Computed values

r2SCAN gives trigonal SnGeSi2O8 (P3) ((0001)-plane biaxial strain: +0.8%) a cell parameter a of 5.234 angstrom, a length of lattice vector c of 9.130 angstrom, a density ρ of 2.879 g/cc, a mean NN distance of 1.648 angstrom, a minimum first-shell coordination distance d_min of Ge of 1.719 angstrom and a longest Ge–X distance (X = first-shell neighbor) of 1.734 angstrom. PBEsol gives ZrTi2NiSi4 (Pm) (+3% shear strain between [100] and [010]) a density of electronic states g(E) within roughly 0.2 eV on either side of the Fermi level of 0.577 states/eV per atom. MS2 predicts that BiSb (P63mc) has a cell volume per atom of 39.8 Å3/atom. r2SCAN+D3(BJ) gives monoclinic InGa5Te6 (Cm) a density ρ of 5.436 g/cc, a mean NN distance of 2.574 angstrom, a cell parameter a of 7.122 angstrom, a lattice constant b of 12.34 angstrom, a length of lattice vector c of 8.868 angstrom and a β (conventional cell) of 105.5 degrees. r2SCAN predicts that rhombohedral Sc2InAlO6 (R3) ((0001)-plane biaxial strain: +1%) has an out-of-plane strain ε⊥ for the (0001) orientation of -0.861 %. r2SCAN gives cubic lanthanum hexaboride (Pm-3m) (sheared by +4.5% between the [110] and [001] axes) (remark: without LO-TO splitting) an ω_max(Γ) of 1260 cm-1. When unstrained LaB6 (Pm-3m) is measured, the highest zone-centre phonon is 1256 cm⁻¹ (single crystal, A1g mode, highest of the Raman-active modes, Raman scattering). r2SCAN predicts that a sheet of PdTaNbTe6 has an E_vac − EF of 4.71 eV. PBE predicts that trigonal TiNb2N3 (P-3m1) (remark: doubtful: it includes the strain energy of another functional's geometry) has a formation energy from the elements of -1.24 eV per atom. r2SCAN predicts that GaVC2 (Cm) (+4.5% biaxial strain in the (001) plane) has a calculated Eg of 0.27 eV. optB88-vdW gives trigonal ordered WSe0.5Te1.5 (P3m1) ((0001)-plane biaxial strain: +3.6%) a lowest ω_opt(Γ) (< 0 if imaginary) of 18.27 cm-1. GFN1-xTB (tight binding) predicts that rhombohedral InGa4P3As2 (R3m) has a cell volume per atom of 23.4 Å3/atom. PBE predicts that CaC2-type barium peroxide (sheared by +5.4% between the [001] and [100] axes) has a calculated Eg of 2.33 eV.